Computed values

O vacancy close to the o-Hf<sub>0.5</sub>Zr<sub>0.5</sub>O<sub>2</sub>(100)/a-Al<sub>2</sub>O<sub>3</sub> heterointerface, 1.9 Å into the amorphous Al2O3 from interface 2, at a site bonded to 3 Al | hybrid DFT (HSE06) (remark: one site in one model; not converged with the cell's size; a lower structure may be missing; this method missed its lab check) | thermodynamic transition level (+2/0) with respect to the valence band maximum of orthorhombic Hf<sub>0.5</sub>Zr<sub>0.5</sub>O<sub>2</sub>: 3.84 eV | E<sub>CBM</sub>(orthorhombic Hf<sub>0.5</sub>Zr<sub>0.5</sub>O<sub>2</sub>) − ε(+2/0): 1.73 eV | (+2/0) charge transition level above the VBM of amorphous Al<sub>2</sub>O<sub>3</sub>: 3.43 eV | energy from the +2/0 transition level up to the amorphous Al<sub>2</sub>O<sub>3</sub> CBM: 2.01 eV
(V_O + N) near the interface of amorphous SiO<sub>2</sub> with overlying orthorhombic Hf<sub>0.5</sub>Zr<sub>0.5</sub>O<sub>2</sub>(100), 0.3 Å into the orthorhombic Hf0.5Zr0.5O2 from interface 1 | TASK (remark: one site in one model; the passivant doesn't stay bonded at the defect; includes a wider rearrangement of the stack; its depth differs with its charge; the same calculation in HSE06 missed its lab check) | thermodynamic transition level (+5/+3) with respect to the valence band maximum of orthorhombic Hf<sub>0.5</sub>Zr<sub>0.5</sub>O<sub>2</sub>: 1.09 eV